Computed values

HSE run on BaSr2SiO in Imma finished: calculated smallest direct gap = 0.55 eV